Simulation summary

Q: What does ωB97X-D3(BJ) give for gaseous AlCl(NCO)⁺ (singlet, cation of: chloro(isocyanato)aluminium)?
A: The zero-point energy is 0.435 eV, the harmonic wavenumber of the lowest-frequency vibration is 60 cm⁻¹ and the highest harmonic frequency ω$_{max}$ is 2421 cm⁻¹.

Task: estimate the ωB97X-D3(BJ) result for gaseous Al(OAc)⁺ (doublet, cation of: (acetato)aluminium).
Answer: zero-point energy 1.417 eV, harmonic wavenumber of the lowest-frequency vibration 32 cm⁻¹ and highest harmonic frequency ω$_{max}$ 3212 cm⁻¹

Task: estimate the ωB97X-D3(BJ) result for gaseous AlClBr2⁺ (doublet, cation of: dibromochloroaluminium).
Answer: zero-point energy 0.106 eV

Task: estimate the ωB97X-D3(BJ) result for gaseous GaH3(NCMe)⁺ (doublet, cation of: (acetonitrile)trihydridogallium).
Answer: zero-point energy 1.771 eV

Task: estimate the ωB97X-D3(BJ) result for gaseous Ga(O)Me⁺ (doublet, cation of: methyloxogallium).
Answer: zero-point energy 1.009 eV, harmonic wavenumber of the lowest-frequency vibration 148 cm⁻¹ and highest harmonic frequency ω$_{max}$ 3154 cm⁻¹

Task: estimate the ωB97X-D3(BJ) result for gaseous TaOF3 (name: trifluorooxotantalum).
Answer: zero-point energy 0.260 eV, harmonic wavenumber of the lowest-frequency vibration 170 cm⁻¹ and highest harmonic frequency ω$_{max}$ 1052 cm⁻¹

Task: estimate the ωB97X-D3(BJ) result for gaseous MoCl5(NHtBu)⁺ (doublet, rearranged, cation of: (tert-butylamido)pentachloromolybdenum) (remark: the ion is at best metastable).
Answer: zero-point energy 4.050 eV

Task: estimate the ωB97X-D3(BJ) result for gaseous BaCl⁺ (singlet, cation of: barium monochloride).
Answer: zero-point energy 0.022 eV and harmonic frequency 361 cm⁻¹

Task: estimate the ωB97X-D3(BJ) result for gaseous RhCp(SMe2) (name: (cyclopentadienyl)(dimethyl sulfide)rhodium) (remark: a ground state's spin is unsure).
Answer: zero-point energy 4.407 eV

Task: estimate the ωB97X-D3(BJ) result for gaseous HfBr3⁺ (singlet, cation of: hafnium tribromide).
Answer: zero-point energy 0.070 eV

Task: estimate the ωB97X-D3(BJ) result for gaseous AgCl(N2)⁻ (doublet, in loosely held pieces, anion of: chloro(dinitrogen)silver).
Answer: zero-point energy 0.181 eV

Q: What does ωB97X-D3(BJ) give for gaseous TeHPh (name: hydrido(phenyl)tellurium)?
A: The zero-point energy is 2.670 eV.